{"formula": "trigonal Cr2S3Se", "sg": "P3m1, no. 156", "case": "-0.5% biaxial strain in the (0001) plane", "xc": "r²SCAN+rVV10", "mean atomic volume [Å^3/atom]": 16.9}
{"formula": "rhombohedral Sc2InGaO6", "sg": "R3, no. 146", "case": "-0.75% uniaxial strain along [11-20]", "xc": "r²SCAN", "mean atomic volume [Å^3/atom]": 11.5}
{"formula": "rhombohedral RbYIn2Br6", "sg": "R3, no. 146", "case": "-0.8% biaxial strain in the (10-10) plane", "xc": "r²SCAN", "mean atomic volume [Å^3/atom]": 39.3}
{"formula": "orthorhombic SrCaSc4O8", "sg": "Amm2, no. 38", "xc": "PBEsol", "mean atomic volume [Å^3/atom]": 12.1}